DFT results

* orthorhombic LaFe₅P₃ (Cmcm): DFT (r2SCAN) NN Fe–P separation 2.30 Å, dNN(Fe–Fe) 2.38 Å, NN La–P separation 3.00 Å
* BaPb2O2Te (P21/m): r2SCAN+rVV10 formation energy per atom -1.62 eV per atom
* rhombohedral ordered Sr₀.₇₅Ca₀.₂₅Br₂ (R3̄m): r2SCAN+rVV10 shifted to the HSE06 gap refractive index n (λ → ∞) 1.75, ε∞ 3.05, refractive index at a wavelength of 589 nm 1.78, Δn (long-wavelength limit) 0.030, optical anisotropy Δn (589 nm) 0.031, Abbe number 35
* tetragonal Pd₂Cu₃Au (P4/mmm): DFT (r2SCAN) Im ε_inter at ħω = 3 eV 9.8, Im ε_inter at ħω = 5 eV 5.1
* monoclinic CuZn₂IrO₆ (P2₁/c): DFT (r2SCAN) hole effective mass at 18° from the normal to the ab plane 1.9 mₑ, b-axis hole effective mass 2.9 mₑ, hole effective mass at 18 degrees from the crystallographic a direction 5.2 mₑ
* trigonal TaNb₂Te₄Se₂ (P3m1): r2SCAN+rVV10 ωp 1.41 eV, rms Fermi velocity ⟨v_F²⟩^(1/2) 2.40 ×10⁵ m/s, bulk resistivity × electron mean free path 63.6 ×10⁻¹⁶ Ω m², smallest intraband plasma frequency 0.03 eV, max. plasma freq. 1.73 eV, best-axis ρλ 42.4 ×10⁻¹⁶ Ω m²
* orthorhombic PdIn (Cmcm): DFT (r2SCAN) CIELAB lightness 81, CIELAB red-green coordinate a* 10, b* (CIELAB color) 14, chroma in the CIE L*a*b* colour space 17
* tetragonal RbCdClF₂ (P4mm): r2SCAN + SOC valence-band spin splitting Δv 0.00 meV, conduction-electron spin splitting 0.00 meV
* Rh4Zn2GaSi (P4/mmm): DFT (r2SCAN) Vzz(Si) 0.09 ×10²¹ V/m², η of the EFG at Si 0.00
* monoclinic CrV₂O₅ (Cc): r2SCAN+U TC 122 K, mean-field ordering temperature 230 K, paramagnetic Curie temperature θp 153 K, bandwidth of spin-wave excitations 177 meV, spin wave stiffness D 35 meV Å², exchange stiffness A 1.0 pJ/m
* monoclinic CsRb₃Ag₂Sb₂ (Pm): r2SCAN+rVV10 atomic volume 37.9 Å3/atom
* monoclinic RuOF₂ (P2₁/c): DFT (r2SCAN) average Bader volume of Ru 11.2 Å³, average Bader volume of O 13.3 Å³, average Bader volume of F 13.5 Å³
* orthorhombic Ra₃ThS₇ (Imm2): r2SCAN+rVV10 shifted to the HSE06 gap refractive index for 589 nm light polarised parallel to the a-axis 2.34, b-axis refractive index at 589 nm 2.35, index of refraction for c-polarized light (589 nm) 2.27
* orthorhombic Sc₃Mg (Immm): DFT (r2SCAN) magnetic moment per atom 0.00 Bohr magnetons per atom
* Mg3Ag4Ga4 (C2/m): DFT (r2SCAN) C11 148 GPa, C12 67.2 GPa, C13 39.8 GPa, C22 139 GPa, C23 47.8 GPa, C33 97.3 GPa
* monoclinic VSe₂ (P2₁/m): r2SCAN+rVV10 magnetic moment per atom 0.36 Bohr magnetons per atom